Computed values

Within r2SCAN, Ca2 Mn1 O6 V1 [P2$_{1}$/c] is found to have a net spin moment of 0.20 μB/atom.